Computed values

Crystal	Symmetry	Method	Cell volume per atom [Å³/atom]
BaY2SeS2	No. 12	DFT (PBEsol)	24